Simulation summary

formula & symmetry & theory & result \\
\hline
orthorhombic Zr$_{6}$Sb$_{2}$As & No. 38 & r2SCAN & reflectance (450 nm) 40 %; reflectance (550 nm) 56 %; reflectance (633 nm) 62 %; reflectance (650 nm) 61 % \\
PdSnSb & P21/c & r2SCAN & mean interband ε2 from 800 to 2500 nm 39 \\
Tl3SbS3 & R3m & r2SCAN+rVV10 & gap slope with pressure -124 meV/GPa; calculated gap slope with log volume 3.06 eV; calculated least direct gap slope with log volume 3.06 eV; hydrostatic bulk modulus 24.7 GPa \\
triclinic SrCaCoP$_{2}$O$_{8}$ & No. 2 & r2SCAN+U & mean Bader basin volume (Sr) 17.4 Å³; mean Bader basin volume (Ca) 11.6 Å³; mean Bader basin volume (Co) 9.9 Å³; mean Bader basin volume (P) 2.8 Å³; mean Bader basin volume (O) 14.9 Å³ \\
YBiFe2O6 & R3 & r2SCAN+U & elastic constant (C15) -1.0 GPa \\
Ti4Ru3Pt & Pmmm & r2SCAN & electrons per atom (filled shells, Ti 3d) 2.8; band centre from the Fermi level (filled shells, Ti 3d) -3.01 eV; electrons per atom (filled shells, Ru 4d) 7.4; band centre from the Fermi level (filled shells, Ru 4d) -3.34 eV; electrons per atom (filled shells, Pt 5d) 8.9; band centre from the Fermi level (filled shells, Pt 5d) -4.84 eV \\
VP2O7 & Fdd2 & r2SCAN+U shifted to the HSE06 gap & refractive index at 589 nm (along a) 1.63; refractive index at 589 nm (along b) 1.63; refractive index at 589 nm (along c) 1.79 \\
orthorhombic Pt$_{2}$RhSc$_{5}$ & No. 55 & r2SCAN & resistivity times mean free path along worst axis 28.9 ×10⁻¹⁶ Ω m² \\
monoclinic MnNa$_{2}$GeO$_{4}$ & No. 7 & r2SCAN+U & largest spin moment within a sphere 4.04 μB; best other order less best altermagnet -0.8 meV per magnetic atom \\
rhombohedral Ni$_{5}$CrP$_{6}$O$_{24}$ & No. 146 & r2SCAN+U & elastic constant (C15) 0.2 GPa \\
trigonal ZnHgSrF$_{6}$ & No. 163 & r2SCAN & mean Bader charge (Sr) 1.75 e; mean Bader charge (Hg) 1.32 e; mean Bader charge (Zn) 1.51 e; mean Bader charge (F) -0.76 e \\
cubic Hg$_{3}$CaF$_{8}$ & No. 221 & r2SCAN & formation energy -2.3 eV/atom \\